Simulation summary

Ba1 Cs2 F6 Pb1 [Fm-3m, no. 225]
functional: DFT (r2SCAN)
electron effective mass for density of states calculations: 2.8 m_0
effective density of states in the conduction band at 300 K: 1.2e+20 per cm³
splitting between the lowest and second-lowest conduction bands: 0.52 eV
hole mass: 1.2 m_0
density of states effective mass of holes: 2.7 m_0
effective DOS Nv (T = 300 K): 1.1e+20 per cm³

Cl6 Cs1 Sn1 Y1 [P312, no. 149]
functional: r2SCAN+rVV10
electron effective mass for density of states calculations: 3.3 m_0
effective density of states in the conduction band at 300 K: 1.5e+20 per cm³
splitting between the lowest and second-lowest conduction bands: 0.09 eV
hole mass: 9.5 m_0
density of states effective mass of holes: 10 m_0
effective DOS Nv (T = 300 K): 8.2e+20 per cm³

Bi1 O3 Sb1 [C2/c, no. 15]
functional: DFT (r2SCAN)
electron effective mass for density of states calculations: 1.1 m_0
effective density of states in the conduction band at 300 K: 3.1e+19 per cm³
splitting between the lowest and second-lowest conduction bands: 0.33 eV
hole mass: 1.3 m_0
density of states effective mass of holes: 1.5 m_0
effective DOS Nv (T = 300 K): 4.5e+19 per cm³

alumina (Al2O3) [P-31c, no. 163]
functional: DFT (r2SCAN)
electron effective mass for density of states calculations: 0.41 m_0
effective density of states in the conduction band at 300 K: 6.6e+18 per cm³
splitting between the lowest and second-lowest conduction bands: 1.86 eV
hole mass: 3.0 m_0
density of states effective mass of holes: 5.6 m_0
effective DOS Nv (T = 300 K): 3.3e+20 per cm³

C5H11NNiO7S [P21]
functional: r2SCAN+rVV10
electron effective mass for density of states calculations: 21 m_0
effective density of states in the conduction band at 300 K: 2.5e+21 per cm³
splitting between the lowest CB and the next like-spin CB: 0.03 eV
hole mass: 7.5 m_0
density of states effective mass of holes: 6.2 m_0
effective DOS Nv (T = 300 K): 3.9e+20 per cm³

Bi4 Th3 [I-43d, no. 220]
functional: r2SCAN+rVV10
electron effective mass for density of states calculations: 0.54 m_0
effective density of states in the conduction band at 300 K: 9.8e+18 per cm³
splitting between the lowest and second-lowest conduction bands: 0.00 eV
hole mass: 0.60 m_0
density of states effective mass of holes: 4.2 m_0
effective DOS Nv (T = 300 K): 2.2e+20 per cm³

Ca1 Li2 O7 P2 [R32, no. 155]
functional: DFT (r2SCAN)
electron effective mass for density of states calculations: 0.61 m_0
effective density of states in the conduction band at 300 K: 1.2e+19 per cm³
splitting between the lowest and second-lowest conduction bands: 1.99 eV
hole mass: 3.3 m_0
density of states effective mass of holes: 7.0 m_0
effective DOS Nv (T = 300 K): 4.6e+20 per cm³

Al2 Li1 O6 Sb1 [R3, no. 146]
functional: DFT (r2SCAN)
electron effective mass for density of states calculations: 0.47 m_0
effective density of states in the conduction band at 300 K: 8e+18 per cm³
splitting between the lowest and second-lowest conduction bands: 4.93 eV
hole mass: 4.1 m_0
density of states effective mass of holes: 13 m_0
effective DOS Nv (T = 300 K): 1.2e+21 per cm³

C9H14O3 [P-1, no. 2]
functional: r2SCAN+rVV10
electron effective mass for density of states calculations: 3.4 m_0
effective density of states in the conduction band at 300 K: 1.6e+20 per cm³
splitting between the lowest and second-lowest conduction bands: 0.20 eV
hole mass: 45 m_0
density of states effective mass of holes: 20 m_0
effective DOS Nv (T = 300 K): 2.3e+21 per cm³

Ca2 O6 Rh1 Ta1 [P2_1/c, no. 14]
functional: DFT (r2SCAN)
electron effective mass for density of states calculations: 1.2 m_0
effective density of states in the conduction band at 300 K: 3.2e+19 per cm³
splitting between the lowest and second-lowest conduction bands: 0.00 eV
hole mass: 4.1 m_0
density of states effective mass of holes: 12 m_0
effective DOS Nv (T = 300 K): 1e+21 per cm³

Ce1 P2 Se6 [P4_2/m, no. 84]
functional: r2SCAN+rVV10
electron effective mass for density of states calculations: 23 m_0
effective density of states in the conduction band at 300 K: 2.7e+21 per cm³
splitting between the lowest and second-lowest conduction bands: 0.00 eV
hole mass: 2.4 m_0
density of states effective mass of holes: 5.1 m_0
effective DOS Nv (T = 300 K): 2.9e+20 per cm³

rubidium tetrafluoroferrate(III) (RbFeF4) [Pbcm, no. 57]
functional: r2SCAN+U
electron effective mass for density of states calculations: 38 m_0
effective density of states in the conduction band at 300 K: 5.8e+21 per cm³
splitting between the lowest CB and the next like-spin CB: 0.00 eV
hole mass: 11 m_0
density of states effective mass of holes: 19 m_0
effective DOS Nv (T = 300 K): 2.1e+21 per cm³

C24H8O6 [P2_1/c, no. 14]
functional: r2SCAN+rVV10
electron effective mass for density of states calculations: 1.7 m_0
effective density of states in the conduction band at 300 K: 5.6e+19 per cm³
splitting between the lowest and second-lowest conduction bands: 0.00 eV
hole mass: 5.2 m_0
density of states effective mass of holes: 4.5 m_0
effective DOS Nv (T = 300 K): 2.4e+20 per cm³

ordered Mg2Ge0.5Si0.5 [P4/mmm, no. 123]
functional: DFT (r2SCAN)
electron effective mass for density of states calculations: 0.27 m_0
effective density of states in the conduction band at 300 K: 3.4e+18 per cm³
splitting between the lowest and second-lowest conduction bands: 0.21 eV
hole mass: 0.38 m_0
density of states effective mass of holes: 1.8 m_0
effective DOS Nv (T = 300 K): 6.2e+19 per cm³

LiSrBi [Pnma]
functional: r2SCAN+rVV10
electron effective mass for density of states calculations: 0.72 m_0
effective density of states in the conduction band at 300 K: 1.5e+19 per cm³
splitting between the lowest and second-lowest conduction bands: 0.00 eV
hole mass: 0.28 m_0
density of states effective mass of holes: 0.38 m_0
effective DOS Nv (T = 300 K): 5.9e+18 per cm³

ordered Rb0.4Li0.6Cl [Immm, no. 71]
functional: DFT (r2SCAN)
electron effective mass for density of states calculations: 0.62 m_0
effective density of states in the conduction band at 300 K: 1.2e+19 per cm³
splitting between the lowest and second-lowest conduction bands: 1.38 eV
hole mass: 6.6 m_0
density of states effective mass of holes: 11 m_0
effective DOS Nv (T = 300 K): 9.6e+20 per cm³

Ba1 S5 U2 [P2_1/c, no. 14]
functional: DFT (r2SCAN)
electron effective mass for density of states calculations: 8.2 m_0
effective density of states in the conduction band at 300 K: 5.9e+20 per cm³
splitting between the lowest CB and the next like-spin CB: 0.00 eV
energy separation to the opposite-spin conduction band minimum: 0.83 eV
hole mass: 10 m_0
density of states effective mass of holes: 4.6 m_0

As2 Cs2 Mg1 Sr1 [P-4m2, no. 115]
functional: r2SCAN+rVV10
electron effective mass for density of states calculations: 0.22 m_0
effective density of states in the conduction band at 300 K: 2.5e+18 per cm³
splitting between the lowest and second-lowest conduction bands: 0.66 eV
hole mass: 2.6 m_0
density of states effective mass of holes: 2.4 m_0
effective DOS Nv (T = 300 K): 9.6e+19 per cm³

Br4 Co1 Li2 [P2/m, no. 10]
functional: r2SCAN+U
electron effective mass for density of states calculations: 16 m_0
effective density of states in the conduction band at 300 K: 1.6e+21 per cm³
splitting between the lowest CB and the next like-spin CB: 0.44 eV
hole mass: 1.5 m_0
density of states effective mass of holes: 4.7 m_0
effective DOS Nv (T = 300 K): 2.6e+20 per cm³

O8 P2 Sr1 Te1 [P2_1/c, no. 14]
functional: DFT (r2SCAN)
electron effective mass for density of states calculations: 3.6 m_0
effective density of states in the conduction band at 300 K: 1.7e+20 per cm³
splitting between the lowest and second-lowest conduction bands: 0.04 eV
hole mass: 7.7 m_0
density of states effective mass of holes: 8.5 m_0
effective DOS Nv (T = 300 K): 6.2e+20 per cm³

F6 Pb1 Tl2 Zn1 [R-3, no. 148]
functional: DFT (r2SCAN)
electron effective mass for density of states calculations: 3.1 m_0
effective density of states in the conduction band at 300 K: 1.4e+20 per cm³
splitting between the lowest and second-lowest conduction bands: 0.74 eV
hole mass: 1.2 m_0
density of states effective mass of holes: 3.0 m_0
effective DOS Nv (T = 300 K): 1.3e+20 per cm³

S6 Sn1 Sr5 [C2/m, no. 12]
functional: r2SCAN+rVV10
electron effective mass for density of states calculations: 1.0 m_0
effective density of states in the conduction band at 300 K: 2.7e+19 per cm³
splitting between the lowest and second-lowest conduction bands: 0.58 eV
hole mass: 2.8 m_0
density of states effective mass of holes: 4.1 m_0
effective DOS Nv (T = 300 K): 2.1e+20 per cm³

Br5 In1 U1 [C2/c, no. 15]
functional: r2SCAN+U
electron effective mass for density of states calculations: 19 m_0
effective density of states in the conduction band at 300 K: 2e+21 per cm³
splitting between the lowest CB and the next like-spin CB: 0.22 eV
hole mass: 2.2 m_0
density of states effective mass of holes: 2.6 m_0
effective DOS Nv (T = 300 K): 1.1e+20 per cm³

In1 N1 O1 Zn1 [Pmc2_1, no. 26]
functional: DFT (r2SCAN)
electron effective mass for density of states calculations: 0.087 m_0
effective density of states in the conduction band at 300 K: 6.4e+17 per cm³
splitting between the lowest and second-lowest conduction bands: 3.58 eV
hole mass: 1.7 m_0
density of states effective mass of holes: 3.5 m_0
effective DOS Nv (T = 300 K): 1.6e+20 per cm³